First-principles data

| crystal | symmetry | system | theory | remark | result |
|---|---|---|---|---|---|
| Ba₂TiMoO₆ | Fm3̄m, #225 | fixed Pb₂TiMoO₆ cell | PBEsol | - | average DOS within approximately ±0.2 eV of the Fermi level 0.327 states/eV per atom |
| cubic Mo-Ni-Al compound Mo$_{2}$NiAl | #225 | 6 GPa | PBEsol | - | average DOS within approximately ±0.2 eV of the Fermi level 0.939 states/eV per atom; mean carrier speed at the Fermi energy 3.168 10⁵ m/s |
| L11 PtCu | #166 | - | LDA | - | average DOS within approximately ±0.2 eV of the Fermi level 0.395 states/eV per atom; mean carrier speed at the Fermi energy 7.864 10⁵ m/s |
| tetragonal Cd$_{2}$ZrHfO$_{6}$ (cadmium zirconium hafnium oxide) | #123 | - | rSCAN | doubtful | average DOS within approximately ±0.2 eV of the Fermi level 0.031 states/eV per atom |
| Sn2HfGeSb4 | Cm | - | PBE | doubtful | average DOS within approximately ±0.2 eV of the Fermi level 0.156 states/eV per atom |
| VWS3Se | P3m1 | on the lattice of TaWS3Se | LDA | - | average DOS within approximately ±0.2 eV of the Fermi level 0.563 states/eV per atom; largest local spin magnetic moment μ$_{spin}$ 0.000 μB; spin polarization near the Fermi level -32.94 % |
| Ta3CN2 | Amm2 | +1.5% biaxial strain in the (010) plane | MS2 | doubtful: the average over energy may be far from the value at the Fermi level itself, and can even change the other way | average DOS within approximately ±0.2 eV of the Fermi level 0.217 states/eV per atom |
| face-centered cubic Pt | - | 12 GPa | revPBE | - | average DOS within approximately ±0.2 eV of the Fermi level 1.712 states/eV per atom; mean carrier speed at the Fermi energy 4.483 10⁵ m/s |
| hexagonal Co-Ag compound CoAg | #187 | (11$\bar{2}$0)-plane biaxial strain: -3% | PBE | - | average DOS within approximately ±0.2 eV of the Fermi level 1.088 states/eV per atom; mean carrier speed at the Fermi energy 3.041 10⁵ m/s; spin polarization near the Fermi level -73.02 %; largest local spin magnetic moment μ$_{spin}$ 1.766 μB |
| cubic Cu-Ru-Co-Ni compound CuRuCoNi | #216 | - | vdW-DF-cx | - | average DOS within approximately ±0.2 eV of the Fermi level 1.550 states/eV per atom; mean carrier speed at the Fermi energy 1.364 10⁵ m/s; spin polarization near the Fermi level -22.41 %; largest local spin magnetic moment μ$_{spin}$ 1.810 μB |
| tetragonal Pt-Cu-In compound Pt$_{2}$CuIn | #123 | uniaxial strain ∥ [100]: +2% | PW91 | - | average DOS within approximately ±0.2 eV of the Fermi level 0.269 states/eV per atom |
| HfZrN2 | P-6m2 | - | PBEsol+SOC | - | average DOS within approximately ±0.2 eV of the Fermi level 0.270 states/eV per atom |
| tetragonal La$_{2}$CuS$_{4}$ (lanthanum copper sulfide) | #139 | - | PBEsol | - | average DOS within approximately ±0.2 eV of the Fermi level 0.189 states/eV per atom |
| Nb₄WCN₄ | P3m1 | - | PBEsol | - | average DOS within approximately ±0.2 eV of the Fermi level 0.216 states/eV per atom |
| orthorhombic KYCuO$_{3}$ (potassium yttrium copper oxide) | #44 | - | revPBE | - | average DOS within approximately ±0.2 eV of the Fermi level 0.158 states/eV per atom |
| tetragonal Na-Ga compound NaGa$_{4}$ | #139 | uniaxial strain ∥ [001]: -0.5% | PBEsol | - | average DOS within approximately ±0.2 eV of the Fermi level 0.211 states/eV per atom; energy relative to the unstrained structure 0.139 meV/atom; uniaxial normal stress (compression negative) -0.569 GPa |